PET-OMat-S (machine-learned potential) predicts that TiSiC2 (P-4m2) (-1% biaxial strain in the (110) plane) has a strain energy per atom of 1.229 meV/atom and an average in-plane stress (σ_xx + σ_yy)/2 (tensile > 0) of -1.824 GPa. PET-OMat-S (machine-learned potential) gives MgZnSSe (Pmm2) ((010) plane strained biaxially by +2.4%, remaining dimensions unchanged) a strain energy per atom of 10.23 meV/atom and an average in-plane stress (σ_xx + σ_yy)/2 (tensile > 0) of 2.763 GPa. DFT (LDA) predicts that MgZnO₂ (R3̄m) (biaxially strained by +4.5% in the (0001) plane) has a strain energy per atom of 40.31 meV/atom and an average in-plane stress (σ_xx + σ_yy)/2 (tensile > 0) of 14.88 GPa. DFT-PBE predicts that SnSi₃ (P3m1) (biaxially strained by +1% in the (0001) plane) has a strain energy per atom of 2.270 meV/atom and an average in-plane stress (σ_xx + σ_yy)/2 (tensile > 0) of 1.523 GPa. MACE-MPA-0 (machine-learned potential) gives hexagonal tungsten carbide (uniaxially strained by +2.4% along [0001]) a strain energy per atom of 14.26 meV/atom and a stress along the uniaxial loading direction (positive for tension) of 18.88 GPa. DFT-PBE predicts that indium(III) nitride (biaxially strained by +2.4% in the (0001) plane) has a strain energy per atom of 12.60 meV/atom and an average in-plane stress (σ_xx + σ_yy)/2 (tensile > 0) of 5.229 GPa. CHGNet 0.3.0 (machine-learned potential) gives WC-type niobium mononitride (uniaxially strained by -2% along [112̄0]) a strain energy per atom of 1.422 meV/atom and a stress along the uniaxial loading direction (positive for tension) of -1.887 GPa. PET-OMat-S (machine-learned potential) predicts that zinc-blende ZnSe (F-43m) (+2% biaxial strain in the (111) plane) has a strain energy per atom of 6.844 meV/atom and an average in-plane stress (σ_xx + σ_yy)/2 (tensile > 0) of 2.249 GPa. DFT-PBE predicts that ZnO (F-43m) (+1.5% biaxial strain in the (001) plane) has a strain energy per atom of 1.060 meV/atom and an average in-plane stress (σ_xx + σ_yy)/2 (tensile > 0) of 1.225 GPa. DFT (LDA) predicts that Zn₂SSe (P4̄m2) (biaxially strained by -2% in the (001) plane) has a strain energy per atom of 5.080 meV/atom and an average in-plane stress (σ_xx + σ_yy)/2 (tensile > 0) of -1.977 GPa. DFT-PBEsol predicts that body-centered tetragonal indium (uniaxially strained by +1.2% along [100]) (remark: doubtful: the k-mesh, or the interpolation on it, may be too coarse) has a strain energy per atom of -0.355 meV/atom and a stress along the uniaxial loading direction (positive for tension) of -0.001 GPa. DFT-PBEsol gives hexagonal InGaO₃ (uniaxially strained by -1.6% along [0001]) a strain energy per atom of 1.901 meV/atom and a stress along the uniaxial loading direction (positive for tension) of -3.075 GPa. PBE+SOC gives rock-salt lithium iodide (uniaxially strained by -1% along [001]) a strain energy per atom of 0.224 meV/atom and a stress along the uniaxial loading direction (positive for tension) of -0.269 GPa. DFT (r2SCAN) gives BeO (P42/mnm) (+1.5% shear strain between [100] and [001]) a strain energy per atom of 0.695 meV/atom and a stress in shear of 2.079 GPa. GFN1-xTB (tight binding) gives gallium(III) arsenide (biaxially strained by -1.5% in the (001) plane) a strain energy per atom of 2.859 meV/atom and an average in-plane stress (σ_xx + σ_yy)/2 (tensile > 0) of -1.318 GPa. DFT (r2SCAN) gives cristobalite-type boron phosphate (biaxially strained by +0.5% in the (001) plane) a strain energy per atom of -0.032 meV/atom and an average in-plane stress (σ_xx + σ_yy)/2 (tensile > 0) of 0.441 GPa. vdW-DF-cx predicts that lithium antimonide (Fm3̄m) (uniaxially strained by -1% along [111]) has a strain energy per atom of 0.611 meV/atom and a stress along the uniaxial loading direction (positive for tension) of -1.067 GPa. DFT (LDA) gives CaF2 (Fm-3m) (+4.5% biaxial strain in the (001) plane) a strain energy per atom of 30.64 meV/atom and an average in-plane stress (σ_xx + σ_yy)/2 (tensile > 0) of 8.002 GPa. DFT-PBE gives α-alane ((101̄0) plane strained biaxially by +2%, remaining dimensions unchanged) a strain energy per atom of 1.894 meV/atom and an average in-plane stress (σ_xx + σ_yy)/2 (tensile > 0) of 1.641 GPa. GFN1-xTB (tight binding) gives aluminum arsenide ((001) plane strained biaxially by -2.25%, remaining dimensions unchanged) a strain energy per atom of 10.75 meV/atom and an average in-plane stress (σ_xx + σ_yy)/2 (tensile > 0) of -3.733 GPa. Stillinger-Weber (force field) gives Zn₂STe (R3m) (uniaxial ε_[0001] = -1.5%, ε_⊥ = 0) a strain energy per atom of 2.125 meV/atom and a stress along the uniaxial loading direction (positive for tension) of -1.881 GPa. PET-MAD-S 1.6 (machine-learned potential) gives PdTe2 (P-3m1) (+2.4% biaxial strain in the (0001) plane, other dimensions held) a strain energy per atom of 12.63 meV/atom and an average in-plane stress (σ_xx + σ_yy)/2 (tensile > 0) of 3.167 GPa. GFN1-xTB (tight binding) gives B₃N₂As (I4̄m2) (uniaxially strained by -1% along [100]) a strain energy per atom of 1.464 meV/atom and a stress along the uniaxial loading direction (positive for tension) of -5.739 GPa. MEAM (force field) predicts that PtCu₃ (Pm3̄m) (uniaxially strained by -1.2% along [001]) has a strain energy per atom of 0.440 meV/atom and a stress along the uniaxial loading direction (positive for tension) of -0.904 GPa. DFT (LDA) predicts that Al₂NP (R3m) (biaxially strained by -0.8% in the (0001) plane) has a strain energy per atom of 1.383 meV/atom and an average in-plane stress (σ_xx + σ_yy)/2 (tensile > 0) of -1.833 GPa. DFT-PBE gives antifluorite potassium telluride (biaxially strained by +2% in the (001) plane) a strain energy per atom of 2.888 meV/atom and an average in-plane stress (σ_xx + σ_yy)/2 (tensile > 0) of 0.496 GPa. PBEsol+D3(BJ) gives Al₃NP₂ (P3m1) (biaxially strained by +0.8% in the (112̄0) plane) a strain energy per atom of 1.352 meV/atom and an average in-plane stress (σ_xx + σ_yy)/2 (tensile > 0) of 1.665 GPa. PET-OMat-S+D3(BJ) (machine-learned potential) predicts that aluminum nitride ((0001) plane strained biaxially by +2%, remaining dimensions unchanged) has a strain energy per atom of 12.78 meV/atom and an average in-plane stress (σ_xx + σ_yy)/2 (tensile > 0) of 9.430 GPa. Tersoff (force field) gives SiGe (P3̄m1) (uniaxial ε_[0001] = +3.6%, ε_⊥ = 0) a strain energy per atom of 14.30 meV/atom and a stress along the uniaxial loading direction (positive for tension) of 5.833 GPa. DFT (LDA) gives NaCl-type calcium sulphide (biaxially strained by +2.4% in the (001) plane) a strain energy per atom of 12.38 meV/atom and an average in-plane stress (σ_xx + σ_yy)/2 (tensile > 0) of 3.569 GPa. MACE-MPA-0 (machine-learned potential) gives tungsten (biaxially strained by +2% in the (111) plane) a strain energy per atom of 21.03 meV/atom and an average in-plane stress (σ_xx + σ_yy)/2 (tensile > 0) of 10.16 GPa. DFT (r2SCAN) gives CaZn₂Sb₂ (P3̄m1) (biaxially strained by -2% in the (0001) plane) a strain energy per atom of 8.006 meV/atom and an average in-plane stress (σ_xx + σ_yy)/2 (tensile > 0) of -2.606 GPa.